MACE-MPA-0 (machine-learned potential) gives trigonal Ti2MoCN2 (P-3m1, no. 164) a formation energy per atom of -1.10 eV atom⁻¹.

DFT (LDA) gives Zr3Hf3N8 (Imm2) (remark: doubtful: it includes the strain energy of another functional's geometry) a formation energy per atom of -1.87 eV atom⁻¹.

DFT-PBEsol predicts that Sr$_2$CrCoO$_6$ (P4/mmm, no. 123) has a formation energy per atom of -2.18 eV atom⁻¹.

PW91 gives TiSiC$_2$ (P3m1, no. 156) (remark: doubtful: it includes the strain energy of another functional's geometry) a formation energy per atom of -0.18 eV atom⁻¹.

DFT-PBE gives Co$_{21}$B$_6$Ge$_2$ (Fm$\bar{3}$m, no. 225) a formation energy per atom of -0.21 eV atom⁻¹.

MACE-MPA-0 (machine-learned potential) gives Nb$_3$Hf$_2$C$_2$N$_3$ (Imm2, no. 44) a formation energy per atom of -1.11 eV atom⁻¹.

LAK predicts that SnSi7C4Ge4 (P3m1) (remark: doubtful: it includes the strain energy of another functional's geometry) has a formation energy per atom of 0.36 eV atom⁻¹.

PBE+U predicts that Zr$_2$V$_6$PbO$_{18}$ (P$\bar{1}$, no. 2) has a formation energy per atom of -2.51 eV atom⁻¹.